First-principles data

Within strained cells' stresses (r2SCAN), BeCdSi2As4 in I-4 is found to have a longitudinal elastic stiffness given to AMSET of 137 GPa.
PbBi2Se4 in R-3m was studied in strained cells' stresses (r2SCAN+rVV10), where its longitudinal elastic stiffness given to AMSET equals 67 GPa.
Within strained cells' stresses (r2SCAN+rVV10), KLiTe in P4/nmm is found to have a longitudinal elastic stiffness given to AMSET of 40 GPa.
Within strained cells' stresses (r2SCAN+rVV10), Tl2CdSnTe4 in I-42m (temperature: 900, carriers: electrons, doping: 19) is found to have a longitudinal elastic stiffness given to AMSET of 46 GPa.
Within strained cells' stresses (r2SCAN+rVV10), Cu2MgSiSe4 in Pmn21 is found to have a longitudinal elastic stiffness given to AMSET of 101 GPa.
Li2CdO2 in P-3m1 was studied in strained cells' stresses (r2SCAN), where its longitudinal elastic stiffness given to AMSET equals 185 GPa.
Within strained cells' stresses (r2SCAN), Be2Ge2AsP3 in C2 is found to have a longitudinal elastic stiffness given to AMSET of 178 GPa.
Hg2Zn2TeS3 in C2 was studied in strained cells' stresses (r2SCAN+rVV10), where its longitudinal elastic stiffness given to AMSET equals 91 GPa.
Within strained cells' stresses (r2SCAN), chalcopyrite CdGeP2 is found to have a longitudinal elastic stiffness given to AMSET of 126 GPa.
Within strained cells' stresses (r2SCAN), InAlO3 in P63/mmc is found to have a longitudinal elastic stiffness given to AMSET of 339 GPa.
Within strained cells' stresses (r2SCAN), Zn2GaO2N in Cmc2_1 is found to have a longitudinal elastic stiffness given to AMSET of 240 GPa.
Cu2ZnSiTe2S2 in C2 was studied in strained cells' stresses (r2SCAN), where its longitudinal elastic stiffness given to AMSET equals 112 GPa.